crystal	case	functional	remark	BE(N 1s) relative to E<sub>vac</sub> of the surface prior to adsorption (single-line experimental calibration) [eV]
(-111)-oriented monoclinic HfO<sub>2</sub> after surface hydroxylation (2.3 × 10¹⁴ terminal and 2.3 × 10¹⁴ bridging OH groups/cm²)	N atom (in C12H29N3Ta; bonded to 2 C and Ta) of the adsorbed product of the step O-H* + Ta(NtBu)(NEt2)3 → O-Ta(NtBu)(NEt2)2* + HNEt2, coverage 0.76 per nm²	r²SCAN ΔSCF on r²SCAN+rVV10 geometries	its lab check passed, but had no case like this; the product may have lower forms	402.99